Calculated properties

Q: What does DFT (r2SCAN) give for Mg2CrRh5B2 in P4/mbm?
A: The absolute value of the nuclear quadrupole coupling constant of chromium is 8.90 MHz, the highest ν_NQR(Cr) is 4.45 MHz, the EFG V_zz (B) is 0.29 ×10²¹ V/m², the boron electric field gradient (EFG) asymmetry parameter is 0.61, the absolute value of the nuclear quadrupole coupling constant of boron is 0.282 MHz and the highest ν_NQR(B) is 0.149 MHz.

Task: estimate the DFT (r2SCAN) result for Ca2MgRh2 in P4/mbm.
Answer: heat of formation -0.38 eV per atom

Q: What does DFT (r2SCAN) give for Ba2Ag3Ga in Imm2?
A: The average volume per atom is 29.7 Å3/atom.

Task: estimate the DFT (r2SCAN) result for NiSnGe in Pnma.
Answer: DOS at the Fermi level 0.37 per eV per atom

Task: estimate the DFT (r2SCAN) result for CaNiIrP2 in I-4m2.
Answer: mean Bader charge on calcium atoms 1.38 e, mean Bader charge on nickel atoms 0.14 e, mean Bader charge on iridium atoms -0.63 e and mean Bader charge on phosphorus atoms -0.45 e

Q: What does DFT (r2SCAN) give for Sc6Te3Se2S in C2/m?
A: The σ_abs/V for a small spherical nanoparticle in water at λ = 400–700 nm is 19 μm²/μm³ and the σ_abs/V for a small spherical nanoparticle in water at λ = 700–1350 nm is 7.2 μm²/μm³.

Task: estimate the DFT (r2SCAN) result for Ti2Pt2InBi in I-42d.
Answer: conduction-band effective mass parallel to the ab plane 1.1 m₀ and electron mass parallel to the c-axis 2.0 m₀

Q: What does DFT (r2SCAN) give for CaCoRuP2 in I-4m2?
A: The interband contribution to ε_2 at 0.5 eV is 14, the interband contribution to ε_2 at 0.75 eV is 21, the interband contribution to ε_2 at 1 eV is 23, the interband contribution to ε_2 at 1.25 eV is 21, the interband contribution to ε_2 at 1.5 eV is 18 and the interband contribution to ε_2 at 2 eV is 14.

Q: What does r2SCAN+rVV10 give for Na2MgSe2 in Ibam?
A: The bulk modulus divided by modulus of rigidity is 2.32, the longitudinal wave speed c_L is 3.84 km s⁻¹, the shear wave velocity is 2.01 km s⁻¹, the mean sound velocity v_m is 2.25 km s⁻¹, the Debye temperature θ_D is 230 K and the minimum lattice thermal conductivity κ_min is 0.51 W m⁻¹ K⁻¹.

Task: estimate the DFT (r2SCAN) result for MgNi2Ga2 in P4/mbm.
Answer: ρ × λ (worst axis) 17.9 ×10⁻¹⁶ Ω m²

Task: estimate the DFT (r2SCAN) result for TaW4 in I4/m.
Answer: ρ × λ (worst axis) 10.7 ×10⁻¹⁶ Ω m²

Q: What does r2SCAN+U give for Sr2MnZrO6 in Fm-3m?
A: The largest local spin moment inside an integration sphere is 2.56 Bohr magnetons.

Task: estimate the r2SCAN+rVV10 result for C14H10N4S2 in P2_1/c.
Answer: conduction-band density-of-states effective mass 9.9 m₀, effective density of states in the conduction band at 300 K 7.8e+20 cm^-3, CB1–CB2 separation 0.00 eV, valence-band hole effective mass 9.5 m₀, m_h* (DOS) 7.5 m₀ and valence-band effective DOS at 300 K 5.2e+20 cm^-3

Q: What does DFT (r2SCAN) give for Sc6PN2S3 in C2/m?
A: The C44 is 112 GPa, the C55 is 86.0 GPa, the C66 is 83.2 GPa, the C15 is 12.7 GPa, the C25 is -6.2 GPa and the C35 is -1.8 GPa.

Task: estimate the DFT (r2SCAN) result for Sr2MgPd3Sn4 in P-4m2.
Answer: rigidity modulus 23.6 GPa, elastic modulus 63.7 GPa, Poisson ratio 0.35, crystal density 6.87 g/cm³, K 69.3 GPa and elastic anisotropy (universal index) 0.27

Q: What does r2SCAN+rVV10 give for Ca2Pd3Bi4 in I4/mmm?
A: The optical reflectivity R at 450 nm is 40 %, the optical reflectivity R at 550 nm is 50 %, the optical reflectivity R at 633 nm is 61 % and the optical reflectivity R at 650 nm is 62 %.

Task: estimate the DFT (r2SCAN) result for AgGaO(SeO4) in C2/c.
Answer: non-SOC r2SCAN band gap 1.22 eV

Task: estimate the DFT (r2SCAN) result for Fe2Sc3B2N3 in I4/mmm.
Answer: σ_abs/V for a small spherical nanoparticle in water at λ = 400–700 nm 13 μm²/μm³ and σ_abs/V for a small spherical nanoparticle in water at λ = 700–1350 nm 8.2 μm²/μm³

Task: estimate the DFT (r2SCAN) result for SrCa4La in P4/mmm.
Answer: magnetization M 0.33 μB/atom

Task: estimate the DFT (r2SCAN) result for BaPdZnAl in R3m.
Answer: Ba 5p PDOS per atom integrated over occupied states 6.0, E_F-referenced center of mass of the occupied Ba 5p partial DOS -14.22 eV, Pd 4d PDOS per atom integrated over occupied states 9.5, E_F-referenced center of mass of the occupied Pd 4d partial DOS -3.33 eV, Zn 3d PDOS per atom integrated over occupied states 10 and E_F-referenced center of mass of the occupied Zn 3d partial DOS -7.45 eV

Task: estimate the DFT (r2SCAN) result for Mg6Rh2Ag in P4_2/mnm.
Answer: 4d-projected local density of states at the Fermi level per eV per rhodium atom 0.52 and 4d-projected local density of states at the Fermi level per eV per silver atom 0.030

Q: What does DFT (r2SCAN) give for Pt12ZnSn3 in P4/mmm?
A: The interband contribution to ε_2 at 0.5 eV is 28, the interband contribution to ε_2 at 0.75 eV is 21, the interband contribution to ε_2 at 1 eV is 28, the interband contribution to ε_2 at 1.25 eV is 35, the interband contribution to ε_2 at 1.5 eV is 42 and the interband contribution to ε_2 at 2 eV is 42.

Task: estimate the DFT (r2SCAN) result for YAgO in P4/nmm.
Answer: L* value 79, a* coordinate in CIELAB color space -1, yellowness (b*) 12 and C*_ab 12

Q: What does r2SCAN+U+rVV10 shifted to the HSE06 gap give for Tl2GaVCl6 in P-1?
A: The calculated absorption onset energy minus bandgap is 0.06 eV, the E_onset (direct absorption, α = 10/μm) is 3.48 eV, the absorption coefficient at 589 nm from direct transitions is 0.53 per μm and the ideal solar cell efficiency η (thickness L = 0.5 μm, direct absorption) is 16.2 %.